First-principles data

Task: estimate the r2SCAN+rVV10 with PBEsol's Born charges and ε∞ result for TiO2 in the rutile structure with Sn occupying 6 of the Ti sites in 8 formula units (1 SQS, zero stress, SG Cm, ideal rutile axes a ≤ b, single domain, 0 K, const. strain) (remark: this method missed its lab check; functionals disagree on whether it's polar; seems to include a switch that may be irreversible; the cell is polar, so this may be a frozen ferroelectric's response; undoped rutile TiO2 comes out much too soft).
Answer: dielectric constant along b between fields of ±1 MV/cm 71.4, induced polarization along b at 1 MV/cm (stiffer sense) 3.41 μC/cm², ESD at 1 MV/cm along b (stiffer bias polarity) 1.48 J/cm³, induced polarization along b at 1 MV/cm for the field polarity with the larger response 9.05 μC/cm² and stored energy density U under an electric field of 1 MV/cm in the more polarizable sense along b 1.63 J/cm³